Computed values

compound, space group, case, method, ρ_res [uOhm cm], specific residual resistivity of the defects ρ_0/c [μΩ cm per % of sites]
copper dialuminide, No. 140, "P randomly substituted for Al, 2.9 per 100 lattice sites, or 4% of the Al sites, atoms at rest, averaged over directions", LDA + Kubo-Greenwood on PBEsol geometries, 10.5, 3.7